Computed values

## chlorinated m-HfO2(-111), Cl areal density 9.2 × 10¹⁴ cm⁻², top Hf atom (originally bonded to 4 O and 3 Cl) carrying 3 Br (the surface has 3 Cl fewer), A = 1.31 nm² per surface cell
r2SCAN+rVV10 results
remark: includes the strain of a crowded layer
Bader charge of the Hf atom: 2.39 e
total Bader charge of the ligands: -1.70 e
outward displacement of the Hf atom: 2.64 Å
length of the Hf atom's shortest bond to the surface: 2.07 Å
number of the Hf atom's remaining bonds to the surface: 3

## HfF4(100) plus one HfF4 unit, added Hf atom (originally bonded to 6 F) carrying 1 CH3 (the surface has 1 F fewer), A = 1.52 nm² per surface cell
r2SCAN+rVV10 results
Bader charge of the Hf atom: 2.75 e
total Bader charge of the ligands: -0.49 e
outward displacement of the Hf atom: 0.01 Å
length of the Hf atom's shortest bond to the surface: 2.05 Å
number of the Hf atom's remaining bonds to the surface: 4

## HfF4 in the amorphous phase, top Hf atom (originally bonded to 6 F) carrying 1 HCOO (the surface has 1 F fewer), A = 1.39 nm² per surface cell
r2SCAN+rVV10 results
remark: one site of one small amorphous model
Bader charge of the Hf atom: 2.87 e
total Bader charge of the ligands: -0.64 e
outward displacement of the Hf atom: 0.00 Å
length of the Hf atom's shortest bond to the surface: 2.06 Å
number of the Hf atom's remaining bonds to the surface: 4